{"formula": "adsorbate-free Ta (110) facet", "case": "Cl atom (in ClSi; bonded to Si) of reacted SiHCl3 (split into ClSi (on Ta), H (on Ta) and 2 × Cl (on Ta)), θ = 0.81 nm⁻²", "xc": "r2SCAN+rVV10", "remark": "other products may be lower", "internuclear distance of the chlorine-silicon bond [Å]": 2.07, "vertical offset Δz from the highest non-H atom of the pre-adsorption surface [Å]": 3.9}